Simulation summary

Q: What does PBEsol give for PtHg2 (P4/mmm, #123) (-1.5% [110] uniaxial strain)?
A: The lowest optical phonon at the zone centre (negative if imaginary) is 50.32 cm⁻¹.

Task: estimate the LDA result for CdI2-type magnesium iodide (biaxially strained by +1.6% in the (0001) plane).
Answer: lowest optical phonon at the zone centre (negative if imaginary) 68.00 cm⁻¹

Q: What does PBEsol give for RuIrGeSi (P4mm, #99) (biaxially strained by +0.5% in the (001) plane)?
A: The lowest optical phonon at the zone centre (negative if imaginary) is 53.11 cm⁻¹.

Task: estimate the r2SCAN result for titanium aluminide (P4/nmm, #129).
Answer: lowest optical phonon at the zone centre (negative if imaginary) 113.7 cm⁻¹

Q: What does PBEsol give for Mg2ZnO3 (P-3m1, #164) (biaxially strained by -0.8% in the (0001) plane)?
A: The lowest optical phonon at the zone centre (negative if imaginary) is 145.1 cm⁻¹, the mean electronic relative permittivity is 3.696, the long-wavelength refractive index (mean over directions) is 1.923 and the birefringence (extraordinary less ordinary index) is -0.013.

Q: What does SevenNet-l3i5 (machine-learned potential) give for Sr2HfPbO6 (P4/mmm, #123)?
A: The lowest optical phonon at the zone centre (negative if imaginary) is -77.23 cm⁻¹.

Task: estimate the MACE-MPA-0+D3(BJ) (machine-learned potential) result for MgPbZnS3 (Imm2, #44).
Answer: lowest optical phonon at the zone centre (negative if imaginary) -123.5 cm⁻¹

Q: What does r²SCAN+D3(BJ) give for barium disilicide (P6/mmm, #191) (at p = 2 GPa)?
A: The lowest optical phonon at the zone centre (negative if imaginary) is -87.62 cm⁻¹.

Task: estimate the PBE result for ordered Ti0.5Hf0.5Si (Pmmm, #47).
Answer: lowest optical phonon at the zone centre (negative if imaginary) 42.85 cm⁻¹

Task: estimate the PBEsol result for Ba2PCl (R-3m, #166).
Answer: lowest optical phonon at the zone centre (negative if imaginary) 74.77 cm⁻¹

Q: What does PET-OMat-S (machine-learned potential) give for PtAg4 (Im-3m, #229)?
A: The lowest optical phonon at the zone centre (negative if imaginary) is -33.63 cm⁻¹.

Task: estimate the PET-OMAD-S (machine-learned potential) result for PbHgSeTe (Pmm2, #25).
Answer: lowest optical phonon at the zone centre (negative if imaginary) 14.46 cm⁻¹

Q: What does EAM (force field) give for Fe2Co3Pt7Cu2 (P4mm, #99)?
A: The lowest optical phonon at the zone centre (negative if imaginary) is 29.84 cm⁻¹.

Task: estimate the PW91 result for a sheet of CaH2O2.
Answer: lowest optical phonon at the zone centre (negative if imaginary) 236.6 cm⁻¹

Task: estimate the GFN1-xTB (tight binding) result for a 2D slab of niobium diselenide (both in-plane lattice constants changed by +0.75%).
Answer: lowest optical phonon at the zone centre (negative if imaginary) 109.9 cm⁻¹

Task: estimate the SevenNet-0 (machine-learned potential) result for ordered Ta0.5Nb0.5C (P-3m1, #164).
Answer: lowest optical phonon at the zone centre (negative if imaginary) 73.19 cm⁻¹

Task: estimate the PBE result for Li2TaNbO6 (P4mm).
Answer: lowest optical phonon at the zone centre (negative if imaginary) 56.50 cm⁻¹ and mean electronic relative permittivity 4.520

Q: What does PET-OMat-S (machine-learned potential) give for Co4Ag (C2, #5)?
A: The lowest optical phonon at the zone centre (negative if imaginary) is 63.07 cm⁻¹.

Q: What does PBEsol+D3 give for trigonal selenium (P3221, #154) (biaxially strained by -1.6% in the (0001) plane)?
A: The lowest optical phonon at the zone centre (negative if imaginary) is 136.8 cm⁻¹.

Task: estimate the PET-OMat-S (machine-learned potential) result for Fe2CoNi (P4/mmm, #123).
Answer: lowest optical phonon at the zone centre (negative if imaginary) 107.1 cm⁻¹

Task: estimate the MACE-MPA-0 (machine-learned potential) result for ordered CuGa0.5Al0.5O2 (P2/m, #10).
Answer: lowest optical phonon at the zone centre (negative if imaginary) 96.12 cm⁻¹

Q: What does LDA give for NiSnI6 (R3, #146)?
A: The lowest optical phonon at the zone centre (negative if imaginary) is 51.50 cm⁻¹.

Task: estimate the PBE+U result for Zn2SeTe (P3m1).
Answer: lowest optical phonon at the zone centre (negative if imaginary) 44.79 cm⁻¹

Task: estimate the AM05 result for MgSc2C2 (P-6m2) (+1% biaxial strain in the (0001) plane).
Answer: lowest optical phonon at the zone centre (negative if imaginary) 107.1 cm⁻¹

Q: What does LDA give for h-boron nitride (P63/mmc, #194)?
A: The lowest optical phonon at the zone centre (negative if imaginary) is 40.69 cm⁻¹.

Task: estimate the PBEsol result for InGa4AlP6 (R3, #146) (biaxially strained by -2% in the (0001) plane).
Answer: lowest optical phonon at the zone centre (negative if imaginary) 67.21 cm⁻¹, mean electronic relative permittivity 10.11 and long-wavelength refractive index (mean over directions) 3.179

Task: estimate the PBEsol result for RuPt (R-3m, #166) (biaxially strained by -0.5% in the (0001) plane).
Answer: lowest optical phonon at the zone centre (negative if imaginary) 123.3 cm⁻¹

Q: What does PET-OMat-S (machine-learned potential) give for Al4P3Sb (Cm) (on the lattice of Ga4P3Sb)?
A: The lowest optical phonon at the zone centre (negative if imaginary) is 65.72 cm⁻¹.

Task: estimate the PBEsol result for Pb3O2Se (I4/mmm, #139).
Answer: lowest optical phonon at the zone centre (negative if imaginary) -181.0 cm⁻¹

Q: What does PBEsol give for ThPt2Si2 (I4/mmm)?
A: The lowest optical phonon at the zone centre (negative if imaginary) is 42.74 cm⁻¹.

Task: estimate the PET-OMat-S (machine-learned potential) result for Ru4PdNi3Si4 (Pm, #6).
Answer: lowest optical phonon at the zone centre (negative if imaginary) 99.82 cm⁻¹

Q: What does r2SCAN give for yttrium orthoaluminate (R-3c, #167)?
A: The lowest optical phonon at the zone centre (negative if imaginary) is 32.87 cm⁻¹.